CdAl$_6$SiSb$_8$ (P$\bar{4}$2m) by a learned potential, Reuss's bound at 300 K, on a structure that the potential relaxed and DFT didn't → Reuss bulk modulus at 300 K by a learned potential 56.7 GPa
ScRhO$_3$ (R3c) by r2SCAN+rVV10 → density 5.91 g/cm³, energy above competing phases 23 meV/atom, cohesive energy 6.12 eV/atom
BiCoTe (P213) by HSE06 → calculated band gap 0.6 eV
NdPt$_2$B$_2$C (I4/mmm) by r2SCAN → formation energy -0.7 eV per atom